DFT results

WC run on Mg4RhPd (P4/mmm) finished: density of states within about 0.2 eV of the Fermi level = 0.356 states/eV per atom
DFT-LDA run on Al5Bi2AsSe3 (Pmm2) finished: hole mass (harmonic mean over directions) = 0.252 m_e, energy of mixing from Al5As3Se3 and Al5Bi3Se3 in the Pmm2 structure = 17.26 meV/atom
r²SCAN run on potassium lanthanum sulfide (KLaS2) (R-3m), +3% axial strain in the [1-100] direction finished: energy relative to the unstrained cell = 5.701 meV/atom, uniaxial stress, positive in tension = 2.111 GPa
PET-OMat-S (machine-learned potential) run on Au2CuSiTe4 (I-4) finished: bulk modulus = 54 GPa
r²SCAN run on TlAg2InCl6 (R-3) finished: highest zone-centre vibration of the computed cell = 261.7 cm⁻¹
r²SCAN run on Mo2PtRh (Pmm2) finished: phonon-limited resistivity at 300 K = 12 μΩ cm
GGA-PBEsol run on MoCo3 (I4/mmm), keeping the MoPt3 lattice finished: density of states within about 0.2 eV of the Fermi level = 1.498 states/eV per atom, mean Fermi velocity = 2.074 10⁵ m/s, spin polarisation near the Fermi level = -40.70 %, largest spin moment on one atom = 1.390 μB
r²SCAN run on PbSn5Te6 (C2/m) finished: volume = 33 Å³ per atom
HISS run on Cd5HgS4Se2 (P-3m1) (remark: doubtful) finished: calculated band gap = 0.6 eV
HSE run on Fe2Co (P-3m1), biaxial ε∥ = +3%, (0001) plane finished: magnetic moment = 2.5 μB per atom
r²SCAN run on PtRh2 (Cmcm) finished: volume = 14 Å³ per atom
DFT-LDA run on K2OsO2Br2Cl2 (Fmmm) (remark: doubtful) finished: electron effective mass = 4.33 electron masses
r2SCAN+D3(BJ) run on Cd5S2Se2Te (I-4m2) finished: volume = 28 Å³ per atom
GGA-PBEsol run on CsRb7Te4 (Pm) finished: longitudinal speed of sound in a polycrystal = 2.160 km/s, transverse speed of sound in a polycrystal = 1.063 km/s, elastic Debye temperature = 99.55 K
r²SCAN run on Ba2InO3Br (P4/nmm), biaxial ε∥ = -1%, (001) plane finished: volume = 20 Å³ per atom
optB88-vdW run on MgBi2ZrO6 (R-3) finished: calculated band gap = 2.4 eV